r2SCAN, intrinsic part, bands filled at 300 K gives rutile-type TaO2 an unconventional spin Hall conductivity (r²SCAN, spin polarisation along the spin flow) of 61 ħ/e S/cm and a r2SCAN SHC of -64 ħ/e S/cm.
r2SCAN, intrinsic part, bands filled at 300 K gives Nb2Ta9HfC6 in P31m, trigonal (remark: two meshes differ by 13) an unconventional spin Hall conductivity (r²SCAN, spin polarisation along the spin flow) of 13 ħ/e S/cm.
r2SCAN, intrinsic part, bands filled at 300 K predicts that InTl2 in Immm, orthorhombic has an unconventional spin Hall conductivity (r²SCAN, spin polarisation along the spin flow) of 151 ħ/e S/cm and a r2SCAN SHC of -513 ħ/e S/cm.
r2SCAN, intrinsic part, bands filled at 300 K predicts that TaVRe in Imma has an unconventional spin Hall conductivity (r²SCAN, spin polarisation along the spin flow) of 102 ħ/e S/cm and a r2SCAN SHC of -724 ħ/e S/cm.